DFT results

compound, space group, functional, result
CsAs4O6Cl, P6/mmm, r2SCAN+rVV10, indirect-exciton binding energy Eb with phonon screening included 0.3159 eV; ground-state exciton binding energy including lattice screening 0.3159 eV; radius of the lowest-energy exciton including ionic screening 3.9 Å; relative decrease in lowest-exciton binding energy from ionic screening 43 %; 90th-percentile phonon energy weighted by contribution to ionic screening 88 meV
CsTl3I4, "R-3m, #166", r²SCAN, indirect-exciton binding energy Eb with phonon screening included 0.1399 eV; ground-state exciton binding energy including lattice screening 0.1399 eV; radius of the lowest-energy exciton including ionic screening 7.8 Å; relative decrease in lowest-exciton binding energy from ionic screening 37 %; 90th-percentile phonon energy weighted by contribution to ionic screening 11 meV; Eb(direct exciton)/ħω(highest polar phonons) 11.8